Calculated properties

Task: estimate the DFT-HSE06 result for neutral Li at an interstitial site in orthorhombic ordered ZnSe0.8Te0.2 (space group #44) (30-atom cell, from the pure elements) (remark: doubtful: it includes the strain energy of another functional's geometry).
Answer: defect formation energy 1.04 eV

Q: What does DFT-PBEsol give for the (100) surface of NiSb2O6 (space group P42/mnm) (7.0 Å film)?
A: The surface energy is 1.28 J/m2.

Q: What does DFT-PBEsol give for a neutral Si antisite on the In site in a sheet of InSiS3 (30-atom cell, from the pure elements) (remark: doubtful)?
A: The defect formation energy is 1.02 eV.

Q: What does DFT (LDA) give for a (10-10) slab of AlAg5 (about 9 Å thick ({11-20} on the underlying hexagonal axes), with Au for the outermost Ag)?
A: The density of states within about 0.2 eV of the Fermi level is 0.343 states/eV per atom.

Task: estimate the r²SCAN+SOC result for a (11-20)-oriented hexagonal AlAuTi surface (space group #187) (6.5 Å film) (remark: doubtful: it includes the strain energy of another functional's geometry).
Answer: surface energy 1.81 J/m2

Q: What does DFT-r2SCAN give for a (0 0 1)-oriented cubic Ir2Ba surface (space group #212) (8.4 Å film)?
A: The theoretical band gap is 0.00 eV.

Task: estimate the DFT-PBEsol result for a (11-20)-oriented trigonal AlGeP surface (space group #156) (5.9 Å film).
Answer: work function 5.09 eV

Q: What does mBEEF give for a neutral Zn vacancy (next to 3 S and 1 Se) in monoclinic ordered Hg0.5Zn0.5S0.75Se0.25 (space group #6) (32-atom cell, from the pure elements) (remark: doubtful: it includes the strain energy of another functional's geometry)?
A: The defect formation energy is 3.59 eV.

Q: What does DFT-PBEsol give for a (0 0 1)-oriented rock salt thulium antimonide surface (12.2 Å film)?
A: The surface energy is 0.61 J/m2.

Task: estimate the vdW-DF-C09 result for a (100) film of Sc2Au2Zn3 (about 9 Å thick (on the ordered crystal's own axes), with Ag for the outermost Au).
Answer: theoretical band gap 0.00 eV

Task: estimate the TM result for substitutional Ag on the Mg site in trigonal Al4MgSr (space group #164) (1 in 9) (remark: doubtful).
Answer: density of states within about 0.4 eV of the Fermi level 0.499 states/eV per atom

Q: What does rMS-RPBEl give for Ba2GaAsP (space group Pmmn) (remark: doubtful: it includes the strain energy of another functional's geometry)?
A: The energy of formation is -0.90 eV/atom.

Q: What does DFT-PBEsol give for substitutional Sn on the Sb site in tetragonal Na2FrSbS4 (space group #121) (1 in 4)?
A: The theoretical widest gap near the Fermi level is 2.126 eV and the theoretical gap between filled and empty levels is 0.000 eV.

Q: What does DFT-HSE06 give for substitutional S on the O site (site 3 of 3) in double perovskite YSr2SbO6 (1 in 24)?
A: The lattice constant a is 5.865 Å, the lattice constant b is 5.958 Å, the lattice constant c is 10.11 Å, the mean distance from the doped site to its 2 nearest neighbours is 2.435 Å and the change in volume per atom is 2.842 %.

Task: estimate the DFT (LDA) result for orthorhombic LuYLa2O4Te2 (space group #38).
Answer: volume 19.3 Å³/atom

Q: What does GW (G0W0 from r²SCAN) give for orthorhombic ordered Ba0.5Sr0.5LaCuS3 (space group #38)?
A: The median energy of the optical transitions is 6.527 eV.

Q: What does DFT-PBEsol give for a (1 1 0)-oriented cubic RuWGe2 surface (space group #225) (8.6 Å film)?
A: The surface energy is 1.37 J/m2.

Task: estimate the DFT-r2SCAN result for the neutral Al self-interstitial in triclinic Al11RhCa (space group #2) (26-atom cell, from the pure elements) (remark: doubtful).
Answer: defect formation energy 2.65 eV

Task: estimate the mBEEF result for substitutional Ir on the Si site (site 2 of 3) in moissanite-6H (silicon carbide) (1 in 24) (remark: doubtful).
Answer: net spin moment of the cell 0.500 μB and largest spin moment on one atom 0.213 μB

Q: What does DFT-HSE06 give for substitutional Bi on the Se site in a sheet of ordered GaSe0.5S0.5 (1 in 8) (remark: doubtful)?
A: The electron affinity is 5.42 eV.

Q: What does PBE0@PBE give for cubic ordered Zn0.25Cd0.75Se (space group #215)?
A: The theoretical widest gap near the Fermi level is 2.194 eV and the theoretical gap between filled and empty levels is 2.194 eV.

Task: estimate the SOGGA result for a neutral Ga vacancy (site 4 of 5) in a sheet of InGa5TeSe5 (36-atom cell) (remark: doubtful).
Answer: work function 5.27 eV

Task: estimate the DFT-r2SCAN result for substitutional Sc on the Pt site in hexagonal Sn3Pt2 (space group #194) (25% Sc).
Answer: density of states within about 0.4 eV of the Fermi level 0.362 states/eV per atom

Task: estimate the DFT-r2SCAN result for substitutional Sc on the Nb site in monoclinic TaNb2VO8 (space group #10) (1 in 4).
Answer: substitution energy -3.45 eV